Sb2Se3(100) covered by FeCo(110) by r²SCAN+rVV10 with HSE06 band edges (remark: this method failed a lab check: a barrier's change between two metals on one substrate) -> barrier height Φ_Bn 0.61 eV, barrier height Φ_Bp 0.74 eV
Rh/SiGe(110) Schottky contact by r²SCAN with HSE06 band edges -> barrier height Φ_Bn 0.72 eV, barrier height Φ_Bp 0.32 eV
Ni2P on GaN(000-1) by r²SCAN with HSE06 band edges (remark: this method failed its lab check) -> barrier height Φ_Bn 0.61 eV, barrier height Φ_Bp 2.55 eV
a-SrO/GaP by r²SCAN with hybrid band edges (remark: a learned potential made the glass; this method failed its lab check) -> electron injection barrier 0.47 eV, hole injection barrier 1.418 eV
Ga on AlGaSb2(001) by r²SCAN with HSE06 band edges (remark: this method failed a lab check: a barrier's change between two contacts on one III–V crystal; this method failed a lab check: a barrier's change between two nitrides or other such compounds on Si or Ge) -> barrier height Φ_Bn 0.62 eV, barrier height Φ_Bp 0.23 eV
BaPdS2(110) covered by hexagonal La(0001) by r²SCAN+rVV10 with HSE06 band edges (remark: this method failed a lab check: a barrier's change between two metals on one substrate) -> barrier height Φ_Bn -0.26 eV, barrier height Φ_Bp 1.46 eV
Ba2ZrO4(001) covered by AuSn4(010) by r²SCAN+rVV10 with HSE06 band edges (remark: this method failed a lab check: a barrier's change between two metals on one substrate) -> barrier height Φ_Bn 1.75 eV, barrier height Φ_Bp 2.86 eV
Pm-3m PrMg(110) on Pbam Bi2Al4O9(010) by r²SCAN+rVV10 with HSE06 band edges (remark: this method failed a lab check: a barrier's change between two metals on one substrate; 4f levels left out) -> barrier height Φ_Bn -0.17 eV, barrier height Φ_Bp 4.02 eV
P63/mmc Ti3AlC2(0001) on Pn-3m Cu2O(111) by r²SCAN+rVV10 with HSE06 band edges (remark: this method failed a lab check: a barrier's change between two metals on one substrate) -> barrier height Φ_Bn 0.83 eV, barrier height Φ_Bp 1.12 eV
ScZn/AlN(0001) Schottky contact by r²SCAN with HSE06 band edges (remark: this method failed its lab check) -> barrier height Φ_Bn 2.91 eV, barrier height Φ_Bp 2.69 eV
LaRu2/AlGaN2(10-10) Schottky contact by r²SCAN with HSE06 band edges (remark: this method failed its lab check) -> barrier height Φ_Bn 2.02 eV, barrier height Φ_Bp 2.16 eV
NiAl(110) on SiC(11−20) (4H structure) by r²SCAN+rVV10 with HSE06 band edges -> barrier height Φ_Bn 1.46 eV
HfIr3/InP(001) Schottky contact by r²SCAN with HSE06 band edges (remark: this method failed its lab check) -> barrier height Φ_Bn 0.47 eV, barrier height Φ_Bp 0.87 eV
Ba/6H-SiC(0001) Schottky contact by r²SCAN with HSE06 band edges (remark: this method failed its lab check) -> barrier height Φ_Bn 0.90 eV, barrier height Φ_Bp 2.01 eV
ZrRu/F-terminated diamond(111) Schottky contact by r²SCAN with HSE06 band edges (remark: this method failed its lab check) -> barrier height Φ_Bn 0.92 eV, barrier height Φ_Bp 4.37 eV
Pd(001)/ScN(001) by r²SCAN+rVV10 with HSE06 band edges -> barrier height Φ_Bn 0.24 eV
Ni/AlGaSb2(001) Schottky contact by r²SCAN with HSE06 band edges (remark: this method failed a lab check: a barrier's change between two contacts on one III–V crystal; this method failed a lab check: a barrier's change between two nitrides or other such compounds on Si or Ge) -> barrier height Φ_Bn 0.51 eV, barrier height Φ_Bp 0.33 eV
Mo3Si/c-BN(110) Schottky contact by r²SCAN with HSE06 band edges (remark: this method failed its lab check) -> barrier height Φ_Bn 2.64 eV, barrier height Φ_Bp 3.14 eV
K/Si(111) Schottky contact by r²SCAN with HSE06 band edges -> barrier height Φ_Bn 0.85 eV, barrier height Φ_Bp 0.26 eV; vs expt.: K on Si: Schottky barrier for electrons 0.73 eV ((111) face, 80 K, n-type Si, polycrystalline metal, UHV cleaved, C-V)
ScPd3 on 4H-SiC(0001) by r²SCAN with HSE06 band edges (remark: this method failed its lab check) -> barrier height Φ_Bn 1.54 eV, barrier height Φ_Bp 1.59 eV
GdNbO4(010) covered by Sb(0001) by r²SCAN+rVV10 with HSE06 band edges (remark: this method failed a lab check: a barrier's change between two metals on one substrate; 4f levels left out) -> barrier height Φ_Bn 1.30 eV, barrier height Φ_Bp 3.89 eV
Pt impurity at the Ti site of the TiSi(001)/Si(111) heterointerface, sheet concentration of 1.95×10¹⁴ atoms/cm² by HSE (remark: another sort of site lies lower; an idealized interface; the same calculation in r2SCAN failed its lab check) -> electron injection barrier at the contact 0.80 eV, p-type Schottky barrier height 0.35 eV
Pd/H-terminated diamond(001) Schottky contact by r²SCAN with HSE06 band edges (remark: this method failed its lab check) -> barrier height Φ_Bn 4.91 eV, barrier height Φ_Bp 0.39 eV
Cu2MgSiS4(110) covered by Fe3O4(111) by r²SCAN+rVV10 with HSE06 band edges (remark: this method failed a lab check: a barrier's change between two metals on one substrate) -> barrier height Φ_Bn 2.33 eV, barrier height Φ_Bp 0.78 eV